First-principles data

crystal & case & theory & remark & result \\
\hline
geminal-silanol-terminated α-quartz SiO$_{2}$(0001) (9.7 OH nm⁻²) & etch step (*O)2SiF2 + CF4(g) → (*O)SiF3 + *OCF3 (CF4 breaking the Si-O back bond), A$_{cell}$ = 1.44 nm² & r2SCAN+rVV10 & - & Si-F distance at the transition state (a bond that the reaction forms) 1.71 Å; O-C distance at the transition state (a bond that the reaction forms) 2.33 Å; fluorine–carbon separation in the transition state for the bond that breaks 2.62 Å; silicon–oxygen separation in the transition state for the bond that breaks 1.75 Å \\
Si(111) with every top Si atom bearing a single H & etch step (*Si)SiCl3 + HF(g) + H2O(g) → *SiH + H2O(g) + SiCl3F(g) (HF breaking the last Si-Si back bond, with H2O as the proton's relay), 1.15 nm² slab cell & r2SCAN+rVV10 & the saddle covers only a later part of the step & interatomic Si-F distance in the activated complex (bond made by the reaction) 1.62 Å; interatomic O-H distance in the activated complex (bond made by the reaction) 1.00 Å; interatomic Si-H distance in the activated complex (bond made by the reaction) 2.14 Å; fluorine-hydrogen distance in the transition-state geometry, for the bond that breaks 2.56 Å; oxygen-hydrogen distance in the transition-state geometry, for the bond that breaks 1.07 Å; Si-Si interatomic distance at the saddle point, a bond the reaction breaks 3.11 Å \\